Calculated properties

Task: estimate the r2SCAN+rVV10 result for h-BN-like BeO with 16.7% Zn substitution on the cation sublattice, layers constrained to be planar (relaxed lattice parameters and positions (zero stress), one Be40Zn8O48 SQS, no configurational averaging).
Answer: mean Bader net atomic charge on beryllium 1.76 e, mean Bader net atomic charge on zinc 1.31 e and mean Bader net atomic charge on oxygen -1.69 e